| compound | case | theory | remark | static permittivity perpendicular to c (at fixed strain) | static permittivity along c (at fixed strain) |
|---|---|---|---|---|---|
| In-doped wurtzite Al0.75Sc0.25N with In on 8.33% of cation sites | fully relaxed, single Al32Sc12In4N48 SQS | r2SCAN | - | 9.39 | 12.12 |
| wurtzite GaN with Sc on 41.7% of the cation sites, with the dopants filling adjacent basal planes in turn | stress-free, Ga28Sc20N48 cell | r2SCAN+rVV10 | not checked against measurements | 11.16 | 12.08 |
| wurtzite AlN with 16.7% Be and 16.7% Sn on the cation sublattice | fully relaxed, single Al32Be8Sn8N48 SQS | LDA | - | 9.70 | 11.39 |
| wurtzite AlN with 4.17% Ca and 2.08% V on the cation sublattice | fully relaxed, single Al45Ca2VN48 SQS | LDA | - | 8.73 | 10.49 |
| wurtzite Al0.75Sc0.25N with La on 16.7% of the cation sites | (0001) film at +2% biaxial strain, one quasi-random Al28Sc12La8N48 cell | PBEsol | not checked against measurements | 13.79 | 18.40 |
| B-doped wurtzite GaN with B on 20.8% of cation sites | fully relaxed, single Ga38B10N48 SQS | r2SCAN+rVV10 | not checked against measurements | 9.89 | 11.83 |
| Mg-doped wurtzite ZnO with Mg on 33.3% of cation sites | (0001) film, in-plane biaxial strain +1%, a single quasi-random Zn32Mg16O48 configuration | r2SCAN | not checked against measurements | 7.48 | 8.62 |
| w-Al0.75Sc0.25N with Zn at 6.25% of the metal sites and charge-balancing vacancies at 2.08% of the N sites | fully relaxed, single Al33Sc12Zn3N47 SQS | PBEsol | - | 9.76 | 12.52 |
| Sc-doped wurtzite GaN with Sc on 33.3% of cation sites, filling adjacent (0001) planes one after another | no applied stress or strain, modeled with a Ga32Sc16N48 cell | LDA | not checked against measurements | 11.20 | 12.25 |
| wurtzite ZnO with Sr on 25% of the cation sites | stress-free, one quasi-random Zn36Sr12O48 cell | r2SCAN+rVV10 | not checked against measurements | 9.71 | 10.99 |
| wurtzite AlN with 16.7% Mg and 16.7% Ti on the cation sublattice | (0001) film, in-plane biaxial strain +2%, a single quasi-random Al32Mg8Ti8N48 configuration | r2SCAN+rVV10 | not checked against measurements | 9.67 | 12.84 |
| La-doped wurtzite AlN with La on 8.33% of cation sites, filling adjacent (0001) planes one after another | no applied stress or strain, modeled with an Al44La4N48 cell | r2SCAN | - | 9.68 | 10.99 |
| La-doped wurtzite GaN with La on 16.7% of cation sites | (0001) film, in-plane biaxial strain -2%, a single quasi-random Ga40La8N48 configuration | LDA | not checked against measurements | 12.76 | 14.55 |
| Nd-doped wurtzite GaN with Nd on 16.7% of cation sites | fully relaxed, single Ga40Nd8N48 SQS | HSE06 | not checked against measurements | 11.09 | 12.94 |
| wurtzite AlN with La on 16.7% of the cation sites | (0001) film at -2% biaxial strain, one quasi-random Al40La8N48 cell | LDA | not checked against measurements | 11.57 | 13.57 |
| wurtzite AlN with 8.33% Zn and 8.33% Si on the cation sublattice | (0001) film, in-plane biaxial strain 0%, a single quasi-random Al40Zn4Si4N48 configuration | PBEsol | not checked against measurements | 8.66 | 10.23 |